orthorhombic Fe2Ga (space group No. 65) was studied in DFT (PBEsol), where its average DOS within approximately ±0.4 eV of the Fermi level equals 0.858 states/eV per atom and its largest local magnetic moment (spin contribution) equals 1.972 μB.
hexagonal Ta3Te4 (space group No. 176) was studied in DFT (PBEsol), where its average DOS within approximately ±0.4 eV of the Fermi level equals 0.376 states/eV per atom.
Within DFT (PBEsol), rhombohedral IrAl5 (space group No. 167) ((0001)-plane biaxial strain: +1.6%, cell clamped out of plane) is found to have an average DOS within approximately ±0.4 eV of the Fermi level of 0.438 states/eV per atom, an energy relative to the unstrained structure of 7.625 meV atom⁻¹ and an average of the two in-plane principal stresses (tension taken as positive) of 4.898 GPa.
hexagonal MoMnHgAl9 (space group No. 187) was studied in optB88-vdW, where its average DOS within approximately ±0.4 eV of the Fermi level equals 0.603 states/eV per atom.
orthorhombic HfTa3Se5O3 (space group No. 25) was studied in DFT (PBE), where its average DOS within approximately ±0.4 eV of the Fermi level equals 0.287 states/eV per atom.
orthorhombic AgGaTe2 (space group No. 40) was studied in DFT (PBEsol), where its average DOS within approximately ±0.4 eV of the Fermi level equals 0.164 states/eV per atom and its E − E(I-42d ordering) equals 46.08 meV atom⁻¹.
rhombohedral CoPdSi4 (space group No. 166) was studied in DFT (PBEsol), where its average DOS within approximately ±0.4 eV of the Fermi level equals 0.230 states/eV per atom.
Within rSCAN, hexagonal Zr3Al3C5 (space group No. 194) is found to have an average DOS within approximately ±0.4 eV of the Fermi level of 0.085 states/eV per atom.
GeBiGa3Te7 (space group P3m1) (on the lattice of GeBiSb3Te7) was studied in DFT-LDA, where its average DOS within approximately ±0.4 eV of the Fermi level equals 0.398 states/eV per atom.
tetragonal Co2ZnSn (space group No. 123) (ferromagnetic (001) sheets with alternating magnetization) was studied in DFT (PBEsol), where its average DOS within approximately ±0.4 eV of the Fermi level equals 0.654 states/eV per atom, its largest local magnetic moment (spin contribution) equals 0.398 μB and its energy difference ΔE relative to the calculation started from ferromagnetic (FM) order equals -2.06 meV per Co atom.
Within PBE+D3(BJ), monoclinic HfNbSn2S8 (space group No. 8) ((100) biaxial strain, ε = -1%) is found to have an average DOS within approximately ±0.4 eV of the Fermi level of 0.213 states/eV per atom, an energy relative to the unstrained structure of 2.020 meV atom⁻¹ and an average of the two in-plane principal stresses (tension taken as positive) of -1.415 GPa.
WNbS3Se (space group Pm) was studied in DFT-LDA (remark: doubtful), where its average DOS within approximately ±0.4 eV of the Fermi level equals 0.445 states/eV per atom.
Within DFT (PBE), NiCr2Se4 (space group Fd-3m) (remark: doubtful) is found to have an average DOS within approximately ±0.4 eV of the Fermi level of 0.547 states/eV per atom, a spin polarization near EF of 58.15 % and a largest local magnetic moment (spin contribution) of 2.667 μB.
Within r2SCAN meta-GGA, orthorhombic IrCo6 (space group No. 63) is found to have an average DOS within approximately ±0.4 eV of the Fermi level of 0.864 states/eV per atom, a spin polarization near EF of -65.81 % and a largest local magnetic moment (spin contribution) of 1.957 μB.
NbWMo2Se8 (space group Imm2) (+1.5% biaxial strain in the (010) plane, other dimensions held) was studied in GFN1-xTB (tight binding), where its average DOS within approximately ±0.4 eV of the Fermi level equals 0.329 states/eV per atom.
Within DFT-LDA, γ′-Fe4C (space group Pm-3m) (spins ferromagnetic) is found to have an average DOS within approximately ±0.4 eV of the Fermi level of 1.091 states/eV per atom, a spin polarization near EF of -37.14 % and a largest local magnetic moment (spin contribution) of 2.980 μB.